Calculated properties

We ran r2SCAN on argyrodite Li₆PO₅Br ((001) plane strained biaxially by +0.5%) and found that its energy relative to the unstrained cell is 0.153 meV/atom and its mean in-plane stress, positive in tension is 0.617 GPa.
When IrCo₃Mo₄ (Pmm2) (external pressure of 6 GPa) is calculated with PBEsol, the density of states within about 0.2 eV of the Fermi level is 0.896 states/eV per atom.